* orthorhombic NiSi (111)/cubic CdSe (100) stack: r2SCAN+rVV10 shortest distance across 2.31 Å, interface dipole 0.01 eV
* cubic Laves phase HfMo₂ (100) on orthorhombic CuSbS₂ (100): r2SCAN+rVV10 with HSE06 band edges (remark: this method failed a lab check: a barrier's change between two metals on one substrate) electron barrier 0.81 eV, hole barrier 0.83 eV
* tetragonal Pt₂Si (101)/monoclinic V₂O₅ (001) stack: r2SCAN+rVV10 (remark: this method failed a lab check: work of separation) work of separation 0.77 J/m²
* orthorhombic NiSi (111) on orthorhombic SrZnO₂ (100): r2SCAN+rVV10 with HSE06 band edges (remark: this method failed a lab check: a barrier's change between two metals on one substrate) electron barrier 2.77 eV, hole barrier 1.09 eV